First-principles data

a-HfO₂ with a surface OH coverage of 6.7 per nm², reaction C2H5S* + H2O → EtSH + OH* at a full inhibitor layer of ethanethiol (bound by EtSH + OH* → C2H5S* + H2O; 3.3 per nm²), 1.19 nm² slab cell, gas phase at 10 Pa | transition-state theory on rev-vdW-DF2//r2SCAN+rVV10 (remark: r2SCAN+rVV10 missed its lab check on layers' densities and losses; one patch of a glass that a learned potential made; the reference surface relaxed to a lower form) | activation energy from the local Arrhenius slope for gaseous product desorption at 250 °C: 0.46 eV | log10 of the desorption rate constant of the gaseous product in s⁻¹ at 250 °C: 12.7